DFT results

At the SCAN level, Hf2PtNiSi2 (P21/m) (keeping the Ti2PtNiSi2 lattice) shows a N(E) within ~0.4 eV of EF of 0.280 states/eV per atom.
At the DFT-PBE level, Rh3Te8 (R-3) (-2.25% uniaxial deformation along [1-100], cell otherwise fixed) shows a N(E) within ~0.4 eV of EF of 0.336 states/eV per atom.